Simulation summary

Formula & Space group & Case & Functional & Remark & Result \\
\hline
Pb4SnS4Te(11-20) surface & R3m & film thickness 4.2 Å & r²SCAN & - & conduction band minimum below the vacuum level 3.09 eV \\
CaBiO2I & Cmcm & - & HSE & - & calculated min. direct gap 4.133 eV \\
LaRhAl4Si2 & P4/mmm & neutral interstitial carbon atom, 32-atom supercell & HSE & - & electronic DOS in a window of about ±0.4 eV centered on the Fermi energy 0.215 states/eV per atom \\
ScNbGe(001) surface & I4/mmm & film thickness 7.4 Å & HSE & doubtful: it includes the strain energy of another functional's geometry & surface formation energy 0.99 J/m^2 \\
La3P2S(11-20) surface & P-3m1 & film thickness 6.3 Å & GGA-PBEsol & - & electronic DOS in a window of about ±0.2 eV centered on the Fermi energy 0.465 states/eV per atom \\
SrCaHfBiO6 & Cm & - & GGA-PBEsol & doubtful: the average over energy may be far from the value at the Fermi level itself, and can even change the other way & electronic DOS in a window of about ±0.4 eV centered on the Fermi energy 0.215 states/eV per atom \\
NiSn6Bi & C2/m & (110) surface, 3.4 Å film & SG4 & doubtful & workfunction 4.38 eV \\
CaZnAsH(11-20) surface & R-3m & film thickness 6.1 Å & GGA-PBEsol & - & ionization potential (IP) 4.13 eV \\